Simulation summary

Compound	Space group	System	Functional	Remark	Result
Ru7Cu	Fm-3m	-	r2SCAN	-	crystallographic density D<sub>x</sub> 11.91 g/cm³; ⟨d<sub>NN</sub>⟩ 2.669 Å; a-axis lattice constant 7.548 Å; average of the 12 shortest interatomic distances from the Ru site 2.669 Å
SbTeSe<sub>3</sub>	P2<sub>1</sub>/m, No. 11	at 6 GPa	r2SCAN	-	crystallographic density D<sub>x</sub> 6.455 g/cm³; ⟨d<sub>NN</sub>⟩ 2.678 Å; shortest center-to-vertex distance in the Se coordination polyhedron 2.607 Å; distance from Se to its farthest first-shell neighbor 3.412 Å; ΔV/V<sub>0</sub> -18.70 %
Cu<sub>2</sub>MnAlO<sub>4</sub>	P-3m1, No. 164	-	r2SCAN	-	crystallographic density D<sub>x</sub> 5.347 g/cm³; ⟨d<sub>NN</sub>⟩ 1.876 Å; a-axis lattice constant 2.930 Å; unit-cell parameter c 11.40 Å; average of the 6 shortest interatomic distances from the Mn site 1.995 Å
HgInPS	R3m, No. 160	-	r2SCAN	-	crystallographic density D<sub>x</sub> 6.068 g/cm³; ⟨d<sub>NN</sub>⟩ 2.491 Å; a-axis lattice constant 4.176 Å; unit-cell parameter c 20.57 Å; average of the 4 shortest interatomic distances from the S site 2.608 Å
Pd<sub>4</sub>In<sub>3</sub>Sn<sub>3</sub>	P-1, No. 2	-	r2SCAN	-	crystallographic density D<sub>x</sub> 9.127 g/cm³; ⟨d<sub>NN</sub>⟩ 2.748 Å; a-axis lattice constant 5.622 Å; cell length b 7.970 Å; unit-cell parameter c 9.145 Å
YSc3Sb3Te	Immm	Immm order with 50% unlike pairs	r2SCAN	-	crystallographic density D<sub>x</sub> 5.557 g/cm³; ⟨d<sub>NN</sub>⟩ 2.965 Å; a-axis lattice constant 8.463 Å; cell length b 8.471 Å; unit-cell parameter c 11.95 Å
RuGaCl<sub>6</sub>	R-3, No. 148	-	r2SCAN	-	crystallographic density D<sub>x</sub> 3.818 g/cm³; ⟨d<sub>NN</sub>⟩ 2.375 Å; a-axis lattice constant 5.992 Å; unit-cell parameter c 16.09 Å; average of the 2 shortest interatomic distances from the Cl site 2.385 Å
HfBr<sub>2</sub>Cl	Amm2, No. 38	-	HSE06+D3	-	crystallographic density D<sub>x</sub> 4.983 g/cm³; ⟨d<sub>NN</sub>⟩ 2.590 Å; a-axis lattice constant 6.119 Å; cell length b 11.77 Å; unit-cell parameter c 6.918 Å; average of the 8 shortest interatomic distances from the Hf site 2.721 Å
YCuCoGe<sub>2</sub>	I-4m2, No. 119	-	PBEsol	-	crystallographic density D<sub>x</sub> 7.457 g/cm³; ⟨d<sub>NN</sub>⟩ 2.499 Å; a-axis lattice constant 3.999 Å; unit-cell parameter c 9.932 Å; average of the 4 shortest interatomic distances from the Cu site 2.351 Å
Cr<sub>4</sub>Zn<sub>2</sub>CS	P-3m1, No. 164	-	PBEsol	not the ground state	crystallographic density D<sub>x</sub> 6.882 g/cm³; ⟨d<sub>NN</sub>⟩ 2.240 Å; a-axis lattice constant 2.778 Å; unit-cell parameter c 13.82 Å; average of the 6 shortest interatomic distances from the S site 2.300 Å
CdHgSSe	R3m	-	HSE06	-	crystallographic density D<sub>x</sub> 6.401 g/cm³; ⟨d<sub>NN</sub>⟩ 2.598 Å; a-axis lattice constant 4.266 Å; unit-cell parameter c 41.87 Å; average of the 4 shortest interatomic distances from the Hg site 2.607 Å
Ca<sub>3</sub>In<sub>4</sub>O<sub>9</sub>	R32, No. 155	-	r2SCAN	-	crystallographic density D<sub>x</sub> 5.401 g/cm³; ⟨d<sub>NN</sub>⟩ 2.177 Å; a-axis lattice constant 5.654 Å; unit-cell parameter c 24.10 Å; first-shell ⟨d⟩ at the Ca site 2.391 Å